Calculated properties

[HSE06 ΔSCF on r2SCAN+rVV10 geometries] OH-terminated α-cristobalite SiO2(101) bearing 4.9 single Si–OH groups per square nanometer, surface O atom (bonded to Si, and to Ru of the adsorbate; accepting an H bond from O; 0.4 Å below the adsorbate-free surface's top heavy atom) beside the adsorbed product of the step O-Ru(C5H5)* + N2H4 → O-Ru(NHNH2)* + CpH (earlier: RuCp2 binds at O-H and loses Cp as CpH), coverage 0.61 × 10¹⁴ cm⁻² (remark: its lab check passed, but had no case like this; the product may have lower forms): O 1s core ionization energy (relative to the vacuum level of the surface with no adsorbate, calibrated using one experimental peak) = 535.94 eV, O 1s CLS relative to the substrate component = -2.01 eV
[PBEsol ΔSCF on r2SCAN+rVV10 geometries] HfO2(-111) (monoclinic, hydroxylated, 2.3 terminal OH nm⁻² + 2.3 bridging OH nm⁻²), O atom (in C3H9HfO3; bonded to C and Hf, and to Hf of the surface; one of 2 alike) of the adsorbed product of the step O-H* + Hf(OMe)4 → O-Hf(OMe)3* + MeOH, coverage 0.76 × 10¹⁴ cm⁻² (remark: its lab check passed, but had no case like this; the product may have lower forms): O 1s core ionization energy (relative to the vacuum level of the surface with no adsorbate, calibrated using one experimental peak) = 537.01 eV, O 1s CLS relative to the substrate component = 1.67 eV